P at the O position (PO) in m-HfO2 (O site, CN = 3 (Hf), d_avg = 2.08 Å, M = 0 μB (q = +1), 1 μB (q = 0)) was studied in DD-r²SCAN (remark: it has rearranged away from the named sites; one charge is never the lowest (negative U)), where its mass-weighted atomic displacement between the relaxed +1 and 0 charge states equals 5.34 amu^½ Å and its maximum ionic displacement between the +1 and 0 charge states equals 0.57 Å.